Simulation summary

r²SCAN+rVV10 gives the (11-1) surface of HfZrO4 in P21/c an ionization potential of 7.2 eV.
DFT-r2SCAN gives the (110) surface of HfCoAs in F-43m (no spin) an ionization potential of 3.9 eV.
r²SCAN+rVV10 predicts that a (100) slab of NdBCTe in Cmce (remark: 4f levels left out) has an ionization potential of 5.7 eV.
DFT-r2SCAN predicts that the (100) surface of Li6TlSn8Br24 in C2 has an ionization potential of 6.4 eV.
DFT-r2SCAN predicts that a (001) slab of Sc$_7$N$_9$ in P4/mmm has an ionization potential of 3.6 eV.
DFT-r2SCAN predicts that a (102) slab of Zn$_2$AgTlSe$_4$ in I$\bar{4}$2m has an ionization potential of 5.7 eV.
r²SCAN+U+rVV10 gives a (001) slab of CuSeO$_4$ in P$\bar{1}$ an ionization potential of 8.3 eV.
DFT-r2SCAN predicts that a (02$\bar{2}$1) slab of Mg$_8$Ca$_3$BaN$_8$ in P$\bar{3}$m1 has an ionization potential of 3.0 eV.